We ran HSE06 + SOC on the InGaAs (In content 93.75%)–In0.3125Al0.5Ga0.1875As heterointerface (substrate: In0.75Al0.25As(001)) and found that its conduction band discontinuity ΔEc (positive if higher in the second layer) is 0.675 eV, its valence band discontinuity ΔEv (positive if higher in the first layer) is 0.172 eV, its calculated band gap of the first layer is 0.333 eV and its calculated band gap of the second layer is 1.18 eV.